DFT results

Crystal & Space group & Case & Method & Remark & Electron affinity (EA) [eV] & measured \\
\hline
ordered Ga$_{0.8}$Al$_{0.2}$Sb & I-4m2, No. 119 & (100) facet, d$_{slab}$ = 8.7 Å & HISS & - & 3.83 & - \\
SnGe4Si & Cm & (010) surface, 6.1 Å film, hydrogen-capped & DFT-HSE06 & - & 2.99 & - \\
Bi2 O2 S3 Sr2 & C2/m, No. 12 & (010) facet, d$_{slab}$ = 7.9 Å & HISS & - & 2.26 & - \\
double perovskite Y$_2$CoMnO$_6$ & - & (010) facet, d$_{slab}$ = 5.6 Å & HSE12s & doubtful: this k-mesh is coarse for a metal & 4.39 & - \\
Ga1 H1 Si1 Sr1 & P3m1, No. 156 & (11-20) facet, d$_{slab}$ = 4.2 Å & DFT-HSE06 & - & 2.95 & - \\
Cu1 F1 Se1 Sr1 & P4/nmm, No. 129 & (100) facet, d$_{slab}$ = 6.0 Å & DFT-r2SCAN & - & 2.12 & - \\
RbGaPH & P3m1 & (11-20) surface, 3.9 Å film & MS1 & - & 1.20 & - \\
S2 Te1 Tl2 & Cmc2$_1$, No. 36 & (110) facet, d$_{slab}$ = 17.8 Å & DFT-r2SCAN & - & 3.55 & - \\
N2 S1 Zr2 & P-3m1, No. 164 & (11-20) facet, d$_{slab}$ = 7.2 Å & HSE03 & - & 3.06 & - \\
Be1 Li1 N1 & P2$_1$/c, No. 14 & (001) facet, d$_{slab}$ = 7.1 Å & r²SCAN+D3(BJ)-ATM & - & 3.31 & - \\
ordered Li$_2$S$_{0.5}$Se$_{0.5}$ & P4/mmm, No. 123 & (101) facet, d$_{slab}$ = 13.4 Å & vdW-DF2 & - & 1.89 & - \\
Sr2Zr3O8 & C2/m & (110) surface, 5.6 Å film & DFT-r2SCAN & - & 1.66 & - \\
C1 S1 Sc2 & P6$_3$/mmc, No. 194 & (11-20) facet, d$_{slab}$ = 6.8 Å & DFT-r2SCAN & - & 3.04 & - \\
Ac1 I1 Pt1 & - & isolated sheet & HISS & - & 4.16 & - \\
La1 O4 Ta1 & I4$_1$/a, No. 88 & (001) facet, d$_{slab}$ = 11.5 Å & DFT-PBEsol & - & 2.67 & - \\
Bi1 H1 Sr1 Zn1 & P3m1, No. 156 & (11-20) facet, d$_{slab}$ = 11.2 Å & DFT-HSE06 & - & 2.83 & - \\
Cl1 S1 Sc1 & Pmmn, No. 59 & isolated sheet, 3L & HSE06+D3 & - & 4.22 & - \\
As1 Cs2 F5 & I4mm, No. 107 & (100) facet, d$_{slab}$ = 16.5 Å & MS-PBEl & - & 1.10 & - \\
Cd1 Mg1 Te3 Zn1 & Imm2, No. 44 & (010) facet, d$_{slab}$ = 4.5 Å & DFT-HSE06 & - & 3.05 & - \\
S2 Sn1 Sr1 & P2$_1$/m, No. 11 & (110) facet, d$_{slab}$ = 8.8 Å & optB86b-vdW & - & 2.97 & - \\
Te3 Y2 & Fddd, No. 70 & (001) facet, d$_{slab}$ = 6.4 Å & DFT-r2SCAN & - & 3.54 & - \\
Si & P21/m & (010) surface, 11.5 Å film, hydrogen-capped & DFT-PBEsol & - & 3.45 & - \\
ordered In$_{0.5}$Ga$_{0.5}$Te & P3m1, No. 156 & isolated sheet, 1-layer slab & PBEsol+D3 & doubtful & 3.77 & - \\
HoOF & R-3m & (0001) surface, 6.3 Å film & DFT-r2SCAN & - & 3.71 & - \\
Mo1 S10 Sn4 & C2/m, No. 12 & isolated sheet, 1-layer slab & DFT-HSE06 & doubtful & 6.28 & - \\
Cd1 S3 Zn2 & P31m, No. 157 & (10-10) facet, d$_{slab}$ = 17.5 Å & DFT-HSE06 & - & 3.56 & - \\
Cd1 Te1 & Pbca, No. 61 & (010) facet, d$_{slab}$ = 9.2 Å & r²SCAN+rVV10 & - & 3.53 & Cd1 Te1 (F-43m): electron affinity = 4.28 eV (p-type) \\
Sr1 Te4 Y2 & Cmcm, No. 63 & (110) facet, d$_{slab}$ = 8.3 Å & EV93 & - & 3.14 & - \\
InHBr & C2/m & (001) surface, 17.9 Å film & rev-vdW-DF2 & - & 3.18 & - \\
K2CuO2 & I4/mmm & (110) surface, 10.9 Å film & DFT-r2SCAN & - & 3.51 & - \\
SrZn2F6 & C2/m & (010) surface, 8.0 Å film & DFT (LDA) & - & 2.74 & - \\
antifluorite Li$_2$O & - & (110) facet, d$_{slab}$ = 8.1 Å & SCAN & - & 1.25 & - \\